Simulation summary

Calculations on monoclinic Cs2YScTe4 (No. 10) with r2SCAN+rVV10 yield a hole effective mass along a of 0.35 m₀, a mh* along b of 0.36 m₀ and a hole effective mass mh* normal to the (001) plane of 2.9 m₀.
With r²SCAN, we obtain for tetragonal MnPd7P2 (No. 139) an EFG Vzz (Mn) of -0.09 ×10²¹ V/m², an asymmetry parameter η of the Mn EFG tensor of 0.00, a Mn quadrupolar coupling magnitude of 0.734 MHz, a highest Mn NQR frequency of 0.220 MHz, an EFG Vzz (P) of 0.08 ×10²¹ V/m² and an asymmetry parameter η of the P EFG tensor of 0.00.
With r2SCAN+U, we obtain for monoclinic Tl2MoCl2F4 (No. 12) a Cl 3p orbital occupancy per atom of 5.4, a centroid of the occupied Cl 3p PDOS (E_VBM = 0) of -2.34 eV, a F 2p orbital occupancy per atom of 5.5 and a centroid of the occupied F 2p PDOS (E_VBM = 0) of -4.14 eV.
Calculations on hexagonal Na6CrP4 (No. 186) with r²SCAN yield a cell volume per atom of 22.3 Å³ per atom.
With r2SCAN+rVV10 shifted to the HSE06 gap, we obtain for trigonal Mo2Te3S (No. 156) a static refractive index n(0) of 3.91, a high-frequency dielectric constant of 15.3, an index of refraction n for 589 nm light of 5.24, a static electronic birefringence of 0.834, a birefringence value (Δn) at λ = 589 nm of 1.729 and a threshold energy for direct absorption of 1 per micrometer of 1.48 eV.
With HSE, we obtain for tetragonal AuInI4 (No. 82) a computed electronic band gap of 2.38 eV.
With r²SCAN, we obtain for trigonal Ag2Cr2TiS6 (No. 162) a net magnetic moment μ of 0.00 μB per atom.
With r²SCAN, we obtain for monoclinic Y4GaSb (No. 15) a shortest Y–Ga distance of 2.98 Å and a shortest Y–Sb distance of 3.12 Å.